gaseous SiHBr, name: bromosilylene by G0W0@ωB97X-D3(BJ)//ωB97X-D3(BJ) (remark: not checked against measurements) => binding energy of occupied level 5 (counted from the highest, with levels of like energy grouped) 24.4 eV
gaseous GeH3Br, name: bromogermane by G0W0@ωB97X-D3(BJ)//ωB97X-D3(BJ) (remark: not checked against measurements) => binding energy of occupied level 5 (counted from the highest, with levels of like energy grouped) 24.3 eV